Within ωB97M-V//ωB97X-D3(BJ), the gas-phase reaction HfCpCl3 + Si(OH)2(OSiH3)2 → Hf(OSi(OH)(OSiH3)2)Cl3 + CpH (second reactant: a molecular model of a geminal silanol; surface modeled: silica) (remark: not checked against measurements; the new group bends back onto the metal, which a surface may not allow) is found to have an enthalpy of reaction at 298 K of 2.9 kJ mol⁻¹, a reaction Gibbs energy ΔrG at 100 °C and 1 bar of 12.8 kJ mol⁻¹, a reaction Gibbs energy ΔrG at 200 °C and 1 bar of 16.2 kJ mol⁻¹, a reaction Gibbs energy ΔrG at 300 °C and 1 bar of 19.7 kJ mol⁻¹ and a reaction Gibbs energy ΔrG at 400 °C and 1 bar of 23.3 kJ mol⁻¹. Within HSE06-D3(BJ)//r²SCAN+rVV10, the etch step F2(g) → F (on 1 Mg and 1 O) + F (on 1 Mg) (F2 breaking its F-F bond) on clean MgO(100) (1.41 nm² slab model) (remark: not checked against measurements) is found to have an energy of the product state with respect to the non-interacting reactants of -1.14 eV. Within rev-vdW-DF2, the band of the C-H stretch of CH bonded to two C and Hf (5 modes per cell) at the reacting site after the step O-Hf(C5H5)(NMe2)2* → O-HfH(C5H5)(NMe2)* + MeN=CH2 (earlier: HfCp(NMe2)3 binds at O-H and loses NMe2 as HNMe2) on α-cristobalite SiO2(101) with 4.9 single silanols per nm² (1.6 nm² cell) (remark: such values missed their lab check in r2SCAN+rVV10; the product may have lower forms) is found to have an ω_harm (intensity-weighted mean) of 3154 1/cm. Within DFT (LDA), the polar Pca2₁ phase of Hf0.5Zr0.5O2 with 12.5 cat.% Sb and compensating vacancies on 3.12% of O sites (zero pressure, single Hf14Zr14Sb4O62 SQS realization, uniform (no nucleation or domain walls) switching through the tetragonal phase) (remark: not checked against measurements) is found to have a ferroelectric switching barrier of 43.1 meV per formula unit, a reaction energy of polarization switching, E_final − E_initial, without dopant rearrangement of 26.9 meV per formula unit and a spontaneous polarization Ps (half the switched charge along c) of 40.7 μC/cm². Within r²SCAN-D4//ωB97X-D3(BJ), the gas-phase dissociative electron attachment e⁻ + Mo(CO)5(PMe3) → Mo(CO)5⁻ + PMe3 (remark: not checked against measurements) is found to have a thermochemical threshold Eth(0 K) of -0.16 eV. Within ωB97X-D3(BJ), the reactant complex of the gas-phase reaction Hf(MeCp)2(CH3)2 + Si(OH)2(OSiH3)2 → Hf(OSi(OH)(OSiH3)2)(MeCp)(CH3)2 + MeCpH (singlet; second reactant: a molecular model of a geminal silanol; surface modeled: silica; MeCpH: 1-methylcyclopentadiene) is found to have an entropy minus the summed entropies of the isolated reactants, all at 1 bar and 298 K of -193.0 J/(mol K) and a Hirshfeld charge of the first reactant fragment of 0.06 e. The etch step *OH + *OH → *O + H2O(g) (H2O forming from OH and a neighbouring OH; once the site has reacted with 2 HF) on clean SrO-terminated (001) surface of tetragonal SrTiO3 (A = 1.21 nm² per surface cell) was studied in rev-vdW-DF2//r²SCAN+rVV10 (remark: not checked against measurements; other bonds change too; the initial surface may have a lower form), where its E_rxn to the separated products, best site found equals 1.69 eV. gaseous MoCpCl(CO)3⁻ (doublet, anion of: tricarbonylchloro(cyclopentadienyl)molybdenum) was studied in ωB97X-D3(BJ), where its ZPVE equals 3.004 eV. the hcp Ru (10-11)[1-210] symmetrical tilt grain boundary containing Mn (Ru-site substitution, solute areal density 7.6 nm⁻²) was studied in r²SCAN + Landauer transport (remark: this method missed its lab check on pure metals' clean boundaries; the functionals differ widely on the added resistance; what a magnetic solute adds depends strongly on the functional; the functionals differ on the solute's moment; may not be converged), where its segregation-induced change in GB specific resistance equals 0.203 fΩ m², its resistance–area product (RA) equals 0.488 fΩ m², its mean electron reflection probability equals 44.2 % and its Landauer conductance divided by cross-sectional area equals 0.9059 ×10¹⁵ S/m². an isolated system of one neutral krypton atom and one neutral tantalum atom (collision treated classically, repulsive wall only, lowest state found, as a function of relative translational energy) was studied in scalar-relativistic MP2 (remark: not checked against measurements), where its elastic momentum-transfer cross section Qm at 100 eV equals 5.08 Å², its elastic momentum-transfer cross section Qm at 300 eV equals 3.20 Å² and its elastic momentum-transfer cross section Qm at 1000 eV equals 1.78 Å². Within r²SCAN with a full core hole, an O atom (of a hydroxyl; neighbours Zn at 2.01 Å (which has 4 O), Zn at 2.09 Å (5 O), In at 2.21 Å (6 O); H at 0.974 Å; 0.97 Å from the defect) at interstitial H (charge +1; as a hydroxyl; nearest metals Zn at 2.3 Å, Zn at 2.5 Å, Zn at 2.5 Å, In at 2.6 Å and Ga at 2.7 Å) in amorphous In-Ga-Zn-O (In:Ga:Zn = 1:1:4) (broadened by 1 eV, energy scale aligned to the experimental peak of ZnO) (remark: not checked against measurements; a learned potential made the glass) is found to have an O K-edge absorption cross section at the 1st of 2 peaks of 1.30 Mb and a cross section at the 2nd of 2 maxima in the O K-edge NEXAFS of 0.57 Mb. Within RPBE + Boltzmann transport with electron-phonon scattering, L12 Al3Zr [Pm-3m] (remark: the same calculation in r2SCAN missed its lab check on Hall coefficients for a constant mean free path) is found to have an ordinary RH (295 K, B → 0) of -1.46 ×10⁻¹⁰ m³/C and a phonon-limited μH(295 K) of 14 cm²/Vs.